Formula & System & Theory & Remark & Result \\
\hline
reaction Ru(cymene)* → Ru* + cymene* on Ru(0001) & cymene: p-cymene & optB88-vdW//rev-vdW-DF2 & the same calculation in rev-vdW-DF2 missed its lab check; the saddle has no imaginary mode on a rigid slab & activation energy from the adsorbed reactant 0.96 eV \\
C$_2$H$_2$* dissociation to 2 CH* on the Si termination of NbSi$_2$(10-12) & - & RPBE//rev-vdW-DF2 & - & activation energy from the adsorbed reactant 0.94 eV; E$_{TS}$ relative to the gas-phase reactant -1.14 eV \\